DFT results

Q: What does r2SCAN molecular dynamics give for the recoil ejection of WH from the surface of initially bare W(110), then modified (added H: 4.7 per nm²) (kick along the outward normal to the group WH as a whole with ligands that it shared with its neighbours, which has 10 W-W, 1 W-H and 2 H-W bonds to the surface and whose W lies 1.11 Å below the highest atom, 0.85 nm² cell at 0 K, one trajectory after a recoil of 11.4 eV)?
A: The trajectory angle to the surface normal upon detachment of the tungsten is 29 degrees, the E_∥ of W as it clears the surface is 0.15 eV, the E_k(slab) when the W gets clear of the surface is 0.47 eV and the max atomic displacement (slab atoms, at the time of W escape) is 0.36 Å.

Q: What does HSE06 on r2SCAN geometries give for an La atom inserted into amorphous Zn2SiO4 (E_F − E_VBM = E_g/2) (remark: not checked against measurements; a learned potential made the glass)?
A: The most stable charge state is 3 e.

Task: estimate the PW6B95-D3(BJ)//ωB97X-D3(BJ) result for an intermediate of the gas-phase ligand exchange Sc(N(CH3)2)3 + AlCl3 → Sc(N(CH3)2)2Cl + Al(N(CH3)2)Cl2 (singlet state, after bond formation but before bond cleavage) (remark: not checked against measurements).
Answer: enthalpy relative to the separated reactants at 298 K -273.2 kJ mol⁻¹

Q: What does HSE06-D3(BJ)//r2SCAN+rVV10 give for the etch step (*O)2SiF2 + HCl(g) → (*O)SiClF2 + *OH (HCl breaking the Si-O back bond; once the site has reacted with 1 HF) on α-quartz SiO2(10-10) with 7.6 vicinal silanols per nm² (A_cell = 1.31 nm²) (remark: r2SCAN+rVV10 missed its lab check on barriers)?
A: The forward barrier from the adsorbed state is 1.53 eV, the barrier height relative to the separated reactants is 1.16 eV and the energy barrier for the reverse reaction is 0.81 eV.

Task: estimate the LAK on r2SCAN geometries result for an H atom (neighbours Ga at 1.60 Å (which has 3 O), In at 2.10 Å (4 O); nearest O at 2.60 and 2.60 Å) at an O vacancy holding one H (charge -1; as H on metal; the missing O was bonded to 2 In and 1 Ga; nearest metals In at 2.0 Å, In at 2.1 Å, Ga at 2.1 Å, Zn at 2.7 Å and Zn at 3.2 Å) in amorphous In-Ga-Zn-O (In:Ga:Zn = 2:1:1) (remark: such values missed their lab check, which had only other elements; a learned potential made the glass; it may ionize in a larger cell; metals trap two of the electrons, and in HSE06 such forms are almost never as stable as charge +1).
Answer: ²H quadrupolar coupling constant (C_Q) 0.084 MHz and quadrupolar asymmetry 0.11

Task: estimate the r²SCAN result for an Si₂=N• dangling bond with added F near the polar-face Si3N4/GaN interface (a-Si3N4/GaN(0001) Ga-face, interface 1, 5.4 Å into the a-Si3N4) (remark: one site in one model; a lower structure may be missing; the passivant doesn't stay bonded at the defect; the defect moves or rebonds away from this site; the same calculation in HSE06 missed its lab check).
Answer: (-1/-2) charge transition level above the VBM of GaN 2.18 eV

Q: What does rev-vdW-DF2 give for the band of the symmetric C-H stretch of CH3 bonded to C (the higher in wavenumber of 2 such; one mode per cell) at the reacting site before the step ZnEt* → Zn* + Et* (earlier: ZnEt2 dissociates at its bond to Et) on clean Ir(111) (1.0 nm² per periodic cell)?
A: The mean bond distance of the stretching bonds is 1.105 Å.

Q: What does r2SCAN+rVV10 give for a slab model of the orthorhombic Pca21 HfO2 (110) surface (free-standing, 8 cation layers) (bulk P along [001], NH-substituted surfaces (3 O replaced per 36 Å² on each)) (remark: not checked against measurements; sensitive to the arrangement of H)?
A: The ionisation energy minus that of the adsorbate-free film (taken from the bulk valence band edge, mean of both sides) is -0.03 eV.